Computed values

According to r2SCAN+rVV10, CuInS2(110) covered by CaHCl(001) has a work per unit area to separate the interface into two free surfaces of 0.318 J/m^2, a shortest interatomic distance across the interface of 2.76 Å and an interface dipole (ID) of -0.427 eV.
At the r2SCAN+rVV10 level, W(110) on Sn-ended Ti2SnC(0001) (211 MAX structure) shows a reversible work per unit area to separate the interface into two free surfaces of 3.52 J/m^2, a W_adh (upper limit 2 × metal surface energy) of 3.52 J/m^2, a wetting angle θ of 95.8 ° and an interface distance d_int of 2.36 Å.
At the r2SCAN+rVV10 level, Ag2BaGeS4(001) covered by V5Si3(110), lattice match 2 (remark: this method failed a lab check: work of separation) shows a work per unit area to separate the interface into two free surfaces of 2.39 J/m^2.
According to r2SCAN+rVV10, SmSF(001) covered by SnF4(001) has a work per unit area to separate the interface into two free surfaces of 0.716 J/m^2, a shortest interatomic distance across the interface of 2.41 Å and an interface dipole (ID) of -0.185 eV.
According to r2SCAN+rVV10, F-43m SiC(100) on I4/mmm Ba2PbO4(001) has a work per unit area to separate the interface into two free surfaces of 3.23 J/m^2, a shortest interatomic distance across the interface of 1.61 Å and an interface dipole (ID) of 2.98 eV.
At the r2SCAN+rVV10 level, P-3m1 Ta2C(10-10) on I4/mmm VNi3(112) shows a work per unit area to separate the interface into two free surfaces of 5.49 J/m^2, a shortest interatomic distance across the interface of 2.32 Å and an interfacial contact potential of -0.812 eV.
At the r2SCAN+rVV10 level, MoB2(01-12) covered by tetragonal MoO2(100), lattice match 2 shows a work per unit area to separate the interface into two free surfaces of 1.96 J/m^2, a shortest interatomic distance across the interface of 1.43 Å and an interfacial contact potential of 1.99 eV.
According to r2SCAN+rVV10, Fm-3m ThSe(100) on Fm-3m Cu(111), fit 3 has a work per unit area to separate the interface into two free surfaces of 1.67 J/m^2, a shortest interatomic distance across the interface of 2.59 Å and an interfacial contact potential of -2.02 eV.
According to r2SCAN+rVV10, RuB2(001) covered by TiAl(110), lattice match 4 has a work per unit area to separate the interface into two free surfaces of 4.42 J/m^2, a shortest interatomic distance across the interface of 2.23 Å and an interfacial contact potential of 0.672 eV.
At the r2SCAN+rVV10 level, P-3m1 CaI2(0001) on R-3m NaYS2(0001) shows a work per unit area to separate the interface into two free surfaces of 0.200 J/m^2, a shortest interatomic distance across the interface of 3.33 Å and an interface dipole (ID) of 0.206 eV.
According to r2SCAN+rVV10, cubic ZrO2(110) covered by V2AlC(0001) (remark: this method failed a lab check: work of separation) has a work per unit area to separate the interface into two free surfaces of 2.43 J/m^2.
At the r2SCAN+rVV10 level, BaSnO3(100) covered by BiOI(001) shows a work per unit area to separate the interface into two free surfaces of 0.382 J/m^2, a shortest interatomic distance across the interface of 3.24 Å and an interface dipole (ID) of -0.754 eV.